Calculated properties

LAK on r²SCAN geometries gives an O atom (bonded to 1 Ga and 2 Zn; 2.59 Å from the defect) at an O vacancy (charge 0; the missing O was bonded to 1 In, 1 Ga and 1 Zn; nearest metals Ga at 1.6 Å, In at 1.8 Å, Zn at 1.9 Å, Zn at 3.1 Å and Zn at 3.1 Å) in a-InGaZnO4 (low density, 5.53 g/cc) (remark: such values missed their lab check; a learned potential made the glass; includes a lasting rearrangement of the glass) a quadrupole coupling C_Q of ¹⁷O of 4.53 MHz.